Simulation summary

GaZn16Mg2 (space group R3m, #160) | r²SCAN | nearest neighbours (Zn–Zn): 2.52 Å | nearest neighbours (Zn–Ga): 2.59 Å | nearest neighbours (Mg–Zn): 3.05 Å
CuBaSb2 (space group Cmcm, #63) | r2SCAN+rVV10 | field gradient Vzz (Ba): 1.38 ×10²¹ V/m² | field gradient's asymmetry (Ba): 0.31 | quadrupole coupling size (Ba): 7.86 MHz | highest NQR line (Ba): 3.99 MHz | field gradient Vzz (Cu): 1.03 ×10²¹ V/m² | field gradient's asymmetry (Cu): 0.44
Mg5AgO6 (space group C2/m, #12) | r²SCAN | energy of formation: -2.42 eV per atom
Zr2PtGa8 (space group P4/mmm) | r²SCAN | states at the Fermi level: 0.30 per eV per atom
Bi2Ca4O (space group P2_1/m, #11) | HSE | calculated band gap: 0.57 eV
CuFr2F8 (space group I4/mmm, #139) | r²SCAN | field gradient Vzz (Fr): 0.91 ×10²¹ V/m² | field gradient's asymmetry (Fr): 0.00 | field gradient Vzz (Cu): -13.1 ×10²¹ V/m² | field gradient's asymmetry (Cu): 0.00 | quadrupole coupling size (Cu): 69.9 MHz | highest NQR line (Cu): 34.9 MHz
Ag3PO4 (space group Pmn2_1, #31) | r²SCAN | mean electron mass: 0.49 electron masses
Au2CaO4 (space group I4_1/a, #88) | r²SCAN | distance to the next valence band: 0.00 eV
YCu2In5 (space group Immm) | r²SCAN | bulk modulus: 73 GPa
ordered CsK0.5Na0.5Se (space group Ibam, #72) | r2SCAN+rVV10 | hole mass (along c): 1.4 m_e | hole mass (along a): 5.4 m_e | hole mass (along b): 11 m_e
PN4H8I (space group P4/nbm, #125) | r2SCAN+rVV10 | mean electron mass: 0.42 electron masses
Ge2VI6 (space group C2/m, #12) | r2SCAN + SOC | orbital moments (spins along [−0.01 0 1], V): 0.023 μB | orbital moments (spins along b, V): 0.018 μB
Cu5Pt6B (space group Immm, #71) | r²SCAN | interband ε2 (0.5 eV): 78 | interband ε2 (0.75 eV): 50 | interband ε2 (1 eV): 35 | interband ε2 (1.25 eV): 27 | interband ε2 (1.5 eV): 23 | interband ε2 (2 eV): 22
TiCr2La2RaO9 (space group Cmmm, #65) | r2SCAN+U shifted to the HSE06 gap | refractive index at long wavelengths: 2.26 | electronic permittivity: 5.11 | refractive index at 589 nm: 2.34 | birefringence at long wavelengths: 0.031 | birefringence at 589 nm: 0.042 | Abbe number: 22
YbK6Br8 (space group Fm-3m, #225) | r2SCAN+rVV10 | electrons per atom (filled shells, Br 4p): 5.7 | band centre from the valence band top (filled shells, Br 4p): -5.14 eV
PtNi3Te8 (space group C2/m, #12) | r2SCAN+rVV10 | width of hyperbolic range: 0.00 eV | mean interband ε2 from 800 to 2500 nm: 42